formula & space group & case & method & remark & result \\
\hline
CaPd$_5$AlGa & No. 63 & - & OFR2 & - & density of states within about 0.4 eV of the Fermi level 0.341 states/eV per atom \\
Fe₆AlGaSi₄ & #191 & - & PBEsol & - & density of states within about 0.4 eV of the Fermi level 0.628 states/eV per atom; spin polarisation near the Fermi level -54.78 %; shear modulus (Hill average) 105.6 GPa; Young's modulus (Hill average) 265.4 GPa; elastic constant C11 342.6 GPa; elastic constant C12 125.6 GPa \\
CoNi7Si2Ge2 & Pm & at 10 GPa & WC & - & density of states within about 0.4 eV of the Fermi level 0.445 states/eV per atom \\
Ba$_7$Sc$_3$N$_2$ & No. 139 & - & PBEsol & - & density of states within about 0.4 eV of the Fermi level 1.580 states/eV per atom \\
Ir$_4$Mn & No. 12 & at 8 gigapascals & vdW-DF-C09 & - & density of states within about 0.4 eV of the Fermi level 0.922 states/eV per atom; largest spin moment on one atom 1.898 μB \\
SnTaPt$_2$Se$_8$ & No. 10 & - & r²SCAN & - & density of states within about 0.4 eV of the Fermi level 0.245 states/eV per atom \\
Zr$_8$Fe$_3$Pt & No. 21 & - & PBEsol & - & density of states within about 0.4 eV of the Fermi level 1.141 states/eV per atom \\
Mn$_3$IrRhSe$_8$ & No. 8 & at 1 gigapascals & OFR2 & not the ground state & density of states within about 0.4 eV of the Fermi level 0.329 states/eV per atom; spin polarisation near the Fermi level 36.95 %; largest spin moment on one atom 4.152 μB \\
Sc$_2$Ni$_9$Ga & No. 123 & biaxially strained by +2.4% in the (001) plane, cell otherwise fixed & LDA & - & density of states within about 0.4 eV of the Fermi level 1.067 states/eV per atom; spin polarisation near the Fermi level -9.86 %; largest spin moment on one atom 0.174 μB \\
CoPdAu$_2$In & No. 156 & - & HISS & - & density of states within about 0.4 eV of the Fermi level 0.321 states/eV per atom; largest spin moment on one atom 2.058 μB \\
Ti$_3$Ni$_4$Ge$_2$Si$_2$ & No. 71 & biaxially strained by +2% in the (001) plane, cell otherwise fixed & r²SCAN & - & density of states within about 0.4 eV of the Fermi level 0.525 states/eV per atom; energy relative to the unstrained cell 12.91 meV/atom; mean in-plane stress, positive in tension 7.629 GPa \\
SrMoO3 & Imma & +0.8% biaxial strain in the (001) plane & EV93 & - & density of states within about 0.4 eV of the Fermi level 0.396 states/eV per atom \\